* α-cristobalite SiO₂(101) surface with 4.9 single silanol groups per nm², band of the umbrella of CH3 bonded to In (2 modes per cell) at the reacting site after the step Hf-O-H* + InMe3 → Hf-O-InMe2* + CH4 (earlier: HfCl4 binds at O-H and loses Cl as HCl, then H2O replaces the grafted group's Cl with OH, releasing HCl (three times)), 1.6 nm² cell: rev-vdW-DF2 (remark: such values missed their lab check in r2SCAN+rVV10; the product may have lower forms) harmonic vibrational frequency (intensity-weighted average) 1153 cm-1
* β-Si3N4(0001) with 6.0 NH2 and 6.0 NH per nm², band of the symmetric N-H stretch of weakly hydrogen-bonded NH2 bonded to Si (4 modes per cell) at the reacting site before the step N-H* + HfCl4 → N-HfCl3* + HCl, 1.5 nm² cell: PBEsol (remark: such values missed their lab check in r2SCAN+rVV10) harmonic vibrational frequency (intensity-weighted average) 3367 cm-1